Calculated properties

Crystal & Case & Functional & Remark & Thermochemical threshold energy at 0 K [eV] \\
\hline
polar dissociation of an isolated SiF2Cl molecule to SiFCl⁺ and F⁻ by electron impact & - & r2SCAN-D4//ωB97X-D3(BJ) & not checked against measurements & 11.38 \\
gas-phase EI fragmentation pathway SiHFI + e⁻ → SiHI + F⁺ + 2e⁻ & - & B2GP-PLYP-D3(BJ)//ωB97X-D3(BJ) & not checked against measurements & 22.44 \\
the gas-phase ion-pair formation e⁻ + SnMe2F → SnMe2⁺ + F⁻ + e⁻ & - & PBE0-D3(BJ)//ωB97X-D3(BJ) & not checked against measurements & 8.35 \\
F atom elimination from SiF3(OAc) upon gas-phase electron capture to leave the SiF2(OAc)⁻ anion & - & PBE0-D3(BJ)//ωB97X-D3(BJ) & not checked against measurements & 4.34 \\
the gas-phase dissociative ionization e⁻ + ReMe4 → ReMe3⁺ + CH3 + 2 e⁻ & - & PBE0-D3(BJ)//ωB97X-D3(BJ) & not checked against measurements & 9.08 \\
gas-phase dissociative ionization e⁻ + InMe2(OSiH3) → InMe(OSiH3)⁺ + CH3 + 2 e⁻ & - & PBE0-D3(BJ)//ωB97X-D3(BJ) & not checked against measurements & 9.29 \\
gas-phase DI process e⁻ + TiCl2(OH)2 → 2e⁻ + TiCl2(OH)⁺ + OH & - & B2GP-PLYP-D3(BJ)//ωB97X-D3(BJ) & not checked against measurements & 12.83 \\
the gas-phase dissociative electron attachment e⁻ + Mo(iPrCp)H2 → Mo(iPrCp)H + H⁻ & - & B2GP-PLYP-D3(BJ)//ωB97X-D3(BJ) & not checked against measurements; a ground state's spin is unsure & 2.14 \\
gas-phase dissociative ionization e⁻ + SnHMe3 → SnHMe2⁺ + CH3 + 2 e⁻ & - & r2SCAN-D4//ωB97X-D3(BJ) & not checked against measurements & 9.45 \\
the gas-phase dissociative ionization e⁻ + Ni(N2) → Ni + N2⁺ + 2 e⁻ & - & CCSD(T)//ωB97X-D3(BJ) & not checked against measurements; some of this molecule's thresholds have a large triples correction & 16.48 \\
gas-phase dissociative electron attachment e⁻ + EtCpH → C7H9⁻ (SMILES C[CH]C1=CC=CC1) + H & parent molecule: 1-ethylcyclopentadiene & B2GP-PLYP-D3(BJ)//ωB97X-D3(BJ) & not checked against measurements & 2.78 \\
gas-phase dissociative ionization e⁻ + AlHMeCl → AlHCl + CH3⁺ + 2 e⁻ & - & r2SCAN-D4//ωB97X-D3(BJ) & not checked against measurements & 13.40 \\
dissociative electron ionisation of isolated TaF4(NH2) (products: TaF4, NH2⁺, 2 e⁻) & - & PBE0-D3(BJ)//ωB97X-D3(BJ) & not checked against measurements & 15.23 \\
H-atom loss on electron ionization of gaseous Zr(O)H (products: ZrO⁺ + H + 2 e⁻) & - & r2SCAN-D4//ωB97X-D3(BJ) & not checked against measurements & 9.58 \\
gas-phase EI fragmentation pathway CFClBr2 + e⁻ → CFClBr + Br⁺ + 2e⁻ & - & ωB97M-V//ωB97X-D3(BJ) & - & 14.19 \\
dissociative attachment process e + SiFClBr2 → F⁻ + SiClBr2 in the gas phase & - & r2SCAN-D4//ωB97X-D3(BJ) & not checked against measurements & 3.00 \\
the gas-phase dissociative ionization e⁻ + SeO(OH) → Se(OH) + O⁺ + 2 e⁻ & - & PBE0-D3(BJ)//ωB97X-D3(BJ) & not checked against measurements & 17.94 \\
gas-phase ion-pair formation e⁻ + RhH(chd) → Rh(chd)⁺ + H⁻ + e⁻ & chd: 1,3-cyclohexadiene & B2GP-PLYP-D3(BJ)//ωB97X-D3(BJ) & not checked against measurements & 8.17 \\
gas-phase dissociative ionization e⁻ + Pt(acac) → Pt⁺ + acac + 2 e⁻ & acac: acetylacetonato & PBE0-D3(BJ)//ωB97X-D3(BJ) & not checked against measurements; includes a large, rough spin-orbit shift & 11.84 \\
gas-phase dissociative electron attachment e⁻ + Ti(SiH3)(OMe)3 → Ti(OMe)3 + SiH3⁻ & - & ωB97M-V//ωB97X-D3(BJ) & not checked against measurements & 0.52 \\
the gas-phase dissociative ionization e⁻ + IrCp(C4H6) → Ir(C4H6)⁺ + Cp + 2 e⁻ & ligand: butadiene & r2SCAN-D4//ωB97X-D3(BJ) & not checked against measurements & 11.64 \\
gas-phase ion-pair formation e⁻ + InH3(NCMe) → InH2(NCMe)⁺ + H⁻ + e⁻ & NCMe: acetonitrile & B2GP-PLYP-D3(BJ)//ωB97X-D3(BJ) & not checked against measurements & 7.84 \\
dissociative electron ionisation of isolated SbCl2(NCO) (products: SbCl2, NCO⁺, 2 e⁻) & - & B2GP-PLYP-D3(BJ)//ωB97X-D3(BJ) & not checked against measurements & 15.18 \\
gas-phase ion-pair formation e⁻ + Ta(vinyl)F4 → Ta(vinyl)F3⁺ + F⁻ + e⁻ & - & B2GP-PLYP-D3(BJ)//ωB97X-D3(BJ) & not checked against measurements & 9.60 \\
gas-phase dissociative electron attachment e⁻ + InMe3(NCMe) → InMe2(NCMe)⁻ (as loosely held pieces) + CH3 & NCMe: acetonitrile & r2SCAN-D4//ωB97X-D3(BJ) & not checked against measurements & 1.29 \\
gas-phase dissociative ionization e⁻ + Mo(CO)5(PMe3) → Mo(CO)5 + PMe3⁺ + 2 e⁻ & - & r2SCAN-D4//ωB97X-D3(BJ) & not checked against measurements & 9.49 \\
gas-phase dissociative attachment (e + GeF(OH)3 → OH⁻ + GeF(OH)2) & - & PBE0-D3(BJ)//ωB97X-D3(BJ) & not checked against measurements & 2.68 \\
the gas-phase dissociative ionization e⁻ + GaMeEt → GaEt + CH3⁺ + 2 e⁻ & - & CCSD(T)//ωB97X-D3(BJ) & not checked against measurements & 11.22 \\
electron-induced fragmentation of a free Re(NH2) molecule into a singly charged rhenium cation, neutral NH2 and 2 outgoing electrons & - & CCSD(T)//ωB97X-D3(BJ) & not checked against measurements & 10.21 \\
gas-phase dissociative ionization e⁻ + Ni(CO)2(SMe2) → Ni(CO)(SMe2) + CO⁺ + 2 e⁻ & - & PBE0-D3(BJ)//ωB97X-D3(BJ) & not checked against measurements & 15.51 \\
the gas-phase ion-pair formation e⁻ + Rh(CO)(N2) → Rh(N2)⁻ + CO⁺ + e⁻ & - & B2GP-PLYP-D3(BJ)//ωB97X-D3(BJ) & not checked against measurements & 15.08 \\
gas-phase dissociative electron attachment e⁻ + n-C3F7I → CF2ICF2⁻ (as loosely held pieces) + CF3 & parent molecule: heptafluoro-1-iodopropane & B2GP-PLYP-D3(BJ)//ωB97X-D3(BJ) & not checked against measurements & 0.66 \\